[HSE06 on r2SCAN+rVV10 geometries] HfO2 in the tetragonal P42/nmc structure with Y replacing 6.25% of the cations, charge-balanced by vacancies on 1.56% of the O sites, clamped to the polar phase's (001) plane at +2% biaxial strain, in its own lowest orientation, one quasi-random Hf30Y2O63 cell (remark: the same calculation in r2SCAN+rVV10 missed its lab check; the tetragonal cell is distorted, and is tetragonal only on average): film energy relative to the polar orthorhombic phase (Pca2_1) film = 8.3 meV per formula unit